First-principles data

compound & symmetry & system & functional & remark & result \\
\hline
hydroxylated monoclinic HfO2(-111), with 2.3 terminal OH and 2.3 bridging OH per nm² & - & O atom (in HOZn; bonded to H and Zn, and to Hf of the surface) of the adsorbed product of the step O-ZnEt* + H2O → O-Zn(OH)* + C2H6 (earlier: ZnEt2 binds at O-H and loses Et as C2H6), coverage 0.76 per nm² & HSE06 ΔSCF on r²SCAN+rVV10 geometries & its lab check passed, but had no case like this; the product may have lower forms & binding energy E$_b$ of the oxygen 1s level with respect to the vacuum level of the surface without adsorbates (calibrated to one measured line) 536.81 eV; oxygen 1s core-electron binding energy shift (ΔCEBE) from the same level in the substrate 1.61 eV \\
gas-phase dissociative ionization e⁻ + Zr(vinyl)(NMe2)3 → Zr(vinyl)(NMe2)2⁺ + NMe2 + 2 e⁻ & - & - & ωB97M-V//ωB97X-D3(BJ) & not checked against measurements & minimum energy thermochemically required for the reaction at 0 K 9.12 eV \\
reaction MoO2(acac)2* → MoO2(acac)* + acac* on Mo(110) precovered with 9.1 NH per nm² & - & 1.75 nm² cell, acac: acetylacetonate & harmonic transition-state theory on rev-vdW-DF2 & this method missed its lab check on clean surfaces' barriers; the layer has a lower arrangement that the search missed; the barrier may be too high, as the path starts above the reactants' lowest state; the layer rearranges into a higher form than its reference, and a lower one may exist; any barrier to entering the layer is left out; only an estimate, as no saddle converged; may be too fast, as any rise to the separated fragments isn't counted & log10 of the reactive sticking probability at 300 °C, assuming no blocking by the layer 0.0 \\
zinc-blende InP & F-43m & N on P's site next to O on P's site, charge 0, spin 1/2, about Cs symmetry, nucleus: P with 4 In at 2.55 to 2.60 Å, 4.44 Å from the atom with the most spin, mean of 2 alike & r²SCAN on HSE06 geometries & - & net spin within the atom's Voronoi cell 0.016 electrons \\
diamond-cubic germanium & - & bismuth–bismuth complex (Bi$_{Ge}$–Bi$_{Ge}$), ground-state configuration in each charge state & r²SCAN & - & lowest eigenvalue of the elastic dipole tensor in charge state 0 (positive for lattice expansion) 12.2 eV; intermediate eigenvalue of the elastic dipole tensor in charge state 0 (positive for lattice expansion) 16.1 eV; largest principal value of the elastic dipole tensor in charge state 0 (positive for lattice expansion) 16.1 eV \\
amorphous GaZnO_x (Ga/Zn = 1/1) & - & Zn atom (bonded to 4 O; 3.06 Å from the defect) at interstitial H (charge -1; as a hydroxyl; nearest metals Zn at 2.5 Å, Ga at 2.5 Å, Zn at 2.5 Å, Ga at 2.6 Å and Ga at 3.0 Å) & HSE06 on r²SCAN geometries & such values missed their lab check; a learned potential made the glass; metals trap two of the electrons; includes a lasting rearrangement of the glass & ⁶⁷Zn quadrupolar coupling constant C_Q -4.8 MHz \\
cubic diamond (carbon) & - & magnesium–hydrogen complex (Mg$_{C}$–H$_{i}$), q = +1, S = 1, approx. C3v & DD-PBE0 on HSE06 geometries & such values missed their lab check; not corrected for spin contamination & electron spin dipole-dipole part of the fine-structure parameter D 1959 MHz; magnitude of the zero-field splitting parameter E (spin-spin contribution only) 0.00 MHz \\
wurtzite aluminum nitride & No. 186 & zirconium–vacancy complex (Zr$_{Al}$–v$_{Al}$), charge 0, spin 1, about Cs symmetry, nucleus: Al with 4 N at 1.87 to 1.89 Å, 1.87 Å from the atom with the most spin, mean of 2 alike, the lower in isotropic coupling's size of 2 such & PBEsol on HSE06 geometries & the isotropic part lacks core polarization & a$_{iso}$(²⁷Al) -12.4 MHz; b(²⁷Al) = (A$_∥$ − A$_{iso}$)/2 0.55 MHz \\
reaction Rh(EtCp)(chd)(g) + 69/4 O2(g) → Rh(s) + 13 CO2(g) + 17/2 H2O(g) & - & chd: 1,3-cyclohexadiene & RPBE//rev-vdW-DF2 & this method missed its lab check, putting depositions too far uphill & ZPE-uncorrected reaction energy (electronic energies only) -70.66 eV; Δ$_r$G at 200 °C, p$_i$ = 1 bar for every gas -72.20 eV; Δ$_r$G at 300 °C, p$_i$ = 1 bar for every gas -72.61 eV; Δ$_r$G at 400 °C, p$_i$ = 1 bar for every gas -73.02 eV \\
Au-Al compound AuAl & No. 11 & carbon–vacancy complex (C$_{i}$–v$_{Al}$), aluminum vacancy on the 2e site, nearest neighbour Au at 2.59 Å, β = 92° & LAK + defect scattering theory & not checked against measurements; may depend on the cell's size; only metastable, as the same atoms are lower as a pair & Tr(Δρ$_0$)/(3c) (c → 0) 42.5 μΩ cm per at.% \\
wurtzite gallium nitride & - & manganese–nitrogen complex (Mn$_{Ga}$–N$_{i}$), charge +1, spin 2, about Cs symmetry, nucleus: Ga with 4 N at 1.90 to 2.01 Å, 3.44 Å from the atom with the most spin, mean of 2 alike & PBEsol on HSE06 geometries & a state with opposed spins is lower; not HSE06's ground state & e²qQ/h for ⁶⁹Ga 49.0 MHz; net spin within the atom's Voronoi cell 0.031 electrons \\
amorphous InZnO_x (In/Zn = 1/1) & - & In atom (bonded to 6 O; 3.60 Å from the defect) at an O vacancy (charge +2; the missing O was bonded to 2 In and 2 Zn; nearest metals In at 2.2 Å, Zn at 2.3 Å, Zn at 2.5 Å, In at 2.7 Å and Zn at 2.9 Å) & r²SCAN & not checked against measurements; a learned potential made the glass; includes a lasting rearrangement of the glass; without the cell's charged background, about 0.2 eV higher per unit of positive charge; with the core hole its sign may differ & initial-state In 1s core-level binding energy shift relative to the In average in the defect-free film 0.06 eV; initial-state ΔBE(In 1s) vs. the same atom without the defect 0.07 eV \\